First-principles data

Compound; Theory; Spin magnetic moment of V [μB]
C15 HfV2; r2SCANh; 1.60
W5Si3-type pentavanadium trisilicide; r2SCAN+rVV10; 0.00